one Bi atom on free-standing monolayer h-BN with a 21.8° tilt boundary of pentagons and heptagons, with B-B bonds, where it lands from above | r2SCAN+rVV10 | net Bader charge of Bi 0.09 e | atomic moment of bismuth by Hirshfeld analysis 2.55 μB | total spin moment of the cell 3 μB | minimum Bi–B distance 3.05 Å